[HSE06] F6MnSi (R-3): band gap narrowing due to parallel spin alignment (HSE06) = 0.31 eV, Eg (HSE06, FM) = 6.62 eV
[HSE06] CFeO3 (C2/c): band gap narrowing due to parallel spin alignment (HSE06) = 0.05 eV, Eg (HSE06, FM) = 3.66 eV
[HSE06] hexagonal CsMnF3 (P63/mmc): band gap narrowing due to parallel spin alignment (HSE06) = 0.99 eV, Eg (HSE06, FM) = 4.70 eV
[HSE06] CrInO3 (R3c): band gap narrowing due to parallel spin alignment (HSE06) = 0.14 eV, Eg (HSE06, FM) = 3.46 eV
[HSE06] F6NiTe (R-3): band gap narrowing due to parallel spin alignment (HSE06) = 0.58 eV, Eg (HSE06, FM) = 4.24 eV
[HSE06] spinel CdCr2O4 (Fd-3m): band gap narrowing due to parallel spin alignment (HSE06) = 0.15 eV, Eg (HSE06, FM) = 3.81 eV
[HSE06] F6MnNaRb2 (I4/mmm): band gap narrowing due to parallel spin alignment (HSE06) = 0.17 eV, Eg (HSE06, FM) = 3.52 eV
[HSE06] CrFO4S (C2/c): band gap narrowing due to parallel spin alignment (HSE06) = 0.65 eV, Eg (HSE06, FM) = 4.06 eV
[HSE06] Cs2PbNiF6 (Fm-3m): band gap narrowing due to parallel spin alignment (HSE06) = 0.43 eV, Eg (HSE06, FM) = 5.11 eV
[HSE06] double perovskite NiO6Sr2U: band gap narrowing due to parallel spin alignment (HSE06) = 0.01 eV, Eg (HSE06, FM) = 3.25 eV
[HSE06] CsLi2FeF6 (I4mm): band gap narrowing due to parallel spin alignment (HSE06) = 1.09 eV, Eg (HSE06, FM) = 4.03 eV
[HSE06] CrF4Rb2 (I4/mmm): band gap narrowing due to parallel spin alignment (HSE06) = 0.44 eV, Eg (HSE06, FM) = 2.66 eV
[HSE06] BrF5FeK3 (P4/m): band gap narrowing due to parallel spin alignment (HSE06) = 1.25 eV, Eg (HSE06, FM) = 3.14 eV
[HSE06] F6FeSn (P-1): band gap narrowing due to parallel spin alignment (HSE06) = 0.13 eV, Eg (HSE06, FM) = 2.39 eV
[HSE06] CrF3Tl (I4/mcm): band gap narrowing due to parallel spin alignment (HSE06) = 0.17 eV, Eg (HSE06, FM) = 2.27 eV
[HSE06] CsF5Mn (Pnma): band gap narrowing due to parallel spin alignment (HSE06) = 0.50 eV, Eg (HSE06, FM) = 4.43 eV